Simulation summary

V12Al3C8 (vanadium aluminum carbide) [P6_3/mcm], dilute limit of H doping
functional: r²SCAN
solution energy of H on the C site: -0.16 eV
E_sol(H_C) at the solubility limit: 0.28 eV
change in supercell volume on replacing one carbon atom with hydrogen: -2.8 Å³

Nb4AlC2 (niobium aluminum carbide) [Cmcm], dilute limit of H doping
functional: r²SCAN
solution energy of H on the C site: 0.41 eV
E_sol(H_C) at the solubility limit: 0.89 eV
change in supercell volume on replacing one carbon atom with hydrogen: -0.9 Å³

Ti7TaC8 (titanium tantalum carbide) [Fm-3m], dilute limit of H doping
functional: r²SCAN
solution energy of H on the C site: -1.24 eV
E_sol(H_C) at the solubility limit: -0.34 eV
change in supercell volume on replacing one carbon atom with hydrogen: 1.0 Å³